{"formula": "gas-phase dissociative ionization e⁻ + Ga(acac)3 → Ga(acac)2⁺ + acac + 2 e⁻", "case": "acac: acetylacetonato", "xc": "ωB97M-V//ωB97X-D3(BJ)", "remark": "not checked against measurements", "thermochemical threshold energy at 0 K [eV]": 8.74}
{"formula": "gas-phase dissociative ionization e⁻ + GaCl2(OiPr) → GaCl2⁺ + OiPr + 2 e⁻", "xc": "ωB97M-V//ωB97X-D3(BJ)", "remark": "not checked against measurements", "thermochemical threshold energy at 0 K [eV]": 11.81}
{"formula": "gas-phase dissociative ionization e⁻ + SnMe2Et → SnMe2 + C2H5⁺ + 2 e⁻", "xc": "r2SCAN-D4//ωB97X-D3(BJ)", "remark": "not checked against measurements", "thermochemical threshold energy at 0 K [eV]": 9.69}
{"formula": "gas-phase ion-pair formation e⁻ + AlCl2(OPh) → AlCl2⁺ + OPh⁻ + e⁻", "xc": "B2GP-PLYP-D3(BJ)//ωB97X-D3(BJ)", "remark": "not checked against measurements", "thermochemical threshold energy at 0 K [eV]": 9.71}
{"formula": "dissociative electron attachment to gas-phase C2H4 yielding C2H3⁻ + H", "case": "parent molecule: ethylene", "xc": "ωB97M-V//ωB97X-D3(BJ)", "remark": "not checked against measurements", "thermochemical threshold energy at 0 K [eV]": 4.00}
{"formula": "dissociative electron attachment to gas-phase AlHI2 yielding AlHI⁻ + I", "xc": "PBE0-D3(BJ)//ωB97X-D3(BJ)", "remark": "not checked against measurements", "thermochemical threshold energy at 0 K [eV]": 1.65}
{"formula": "gas-phase dissociative ionization e⁻ + TiCl3(OMe) → TiCl2(OMe) + Cl⁺ + 2 e⁻", "xc": "CCSD(T)//ωB97X-D3(BJ)", "remark": "not checked against measurements; some of this molecule's thresholds have a large triples correction", "thermochemical threshold energy at 0 K [eV]": 17.00}
{"formula": "electron-induced dipolar dissociation of gaseous PFBr2 into Br⁻ and PFBr⁺", "xc": "B2GP-PLYP-D3(BJ)//ωB97X-D3(BJ)", "remark": "not checked against measurements", "thermochemical threshold energy at 0 K [eV]": 8.06}
{"formula": "gas-phase dissociative ionization e⁻ + ZrCpH3 → ZrH3 + Cp⁺ + 2 e⁻", "xc": "ωB97M-V//ωB97X-D3(BJ)", "remark": "not checked against measurements", "thermochemical threshold energy at 0 K [eV]": 13.00}
{"formula": "electron-induced dipolar dissociation of gaseous Mn(O2CH)2 into Mn(O2CH)⁺ and O2CH⁻", "xc": "PBE0-D3(BJ)//ωB97X-D3(BJ)", "remark": "not checked against measurements", "thermochemical threshold energy at 0 K [eV]": 8.71}
{"formula": "loss of Cl⁻ from ZnCl2(PH3) on gas-phase electron attachment to leave neutral ZnCl(PH3)", "xc": "r2SCAN-D4//ωB97X-D3(BJ)", "remark": "not checked against measurements", "thermochemical threshold energy at 0 K [eV]": 0.93}
{"formula": "gas-phase dissociative electron attachment e⁻ + Ir(thd)(CO)2 → Ir(CO)2⁻ + thd", "case": "thd: 2,2,6,6-tetramethyl-3,5-heptanedionato", "xc": "ωB97M-V//ωB97X-D3(BJ)", "remark": "not checked against measurements", "thermochemical threshold energy at 0 K [eV]": 2.87}
{"formula": "the gas-phase ion-pair formation e⁻ + W(O)H2 → WH2⁺ (rearranged) + O⁻ + e⁻", "xc": "r2SCAN-D4//ωB97X-D3(BJ)", "remark": "not checked against measurements", "thermochemical threshold energy at 0 K [eV]": 14.59}
{"formula": "loss of F⁻ from IrF3Cl on gas-phase electron attachment to leave neutral IrF2Cl", "xc": "r2SCAN-D4//ωB97X-D3(BJ)", "remark": "not checked against measurements", "thermochemical threshold energy at 0 K [eV]": 0.66}
{"formula": "loss of I⁻ from CoI(CO)2 on gas-phase electron attachment to leave neutral Co(CO)2", "xc": "PBE0-D3(BJ)//ωB97X-D3(BJ)", "remark": "not checked against measurements; the double hybrid and the other functionals disagree", "thermochemical threshold energy at 0 K [eV]": -0.15}
{"formula": "loss of H⁻ from SiH(OSiH3) on gas-phase electron attachment to leave neutral Si(OSiH3)", "xc": "CCSD(T)//ωB97X-D3(BJ)", "remark": "not checked against measurements", "thermochemical threshold energy at 0 K [eV]": 2.43}